Computed values

interface of β-Al0.25In0.25Ga1.5O3 with β-Ga2O3, strained to β-In0.25Ga1.75O3 (010); a dielectric-dependent hybrid + SOC; band offset CBM(second layer) − CBM(first layer): -0.0345 eV; theoretical bandgap of the first layer: 4.90 eV; theoretical bandgap of the second layer: 4.86 eV